Computed values

Within PET-OMat-S (machine-learned potential), Ba2GeVS6 [P-3m1, no. 164] is found to have a volume of 23.5 Å³ per atom.
Within PET-OMat-S+D3(BJ) (machine-learned potential), LuAlO3 [C2/m] (at 6 GPa) is found to have a volume of 10.8 Å³ per atom.
Bi2Ag3SbO6 [P-3m1, no. 164] was studied in SevenNet-l3i5 (machine-learned potential), where its lowest optical phonon at the zone centre (negative if imaginary) equals -195.8 cm⁻¹.
Within SevenNet-l3i5 (machine-learned potential), ordered GaP0.2As0.8 [R3m, no. 160] is found to have an elastic constant C44 of 27.78 GPa.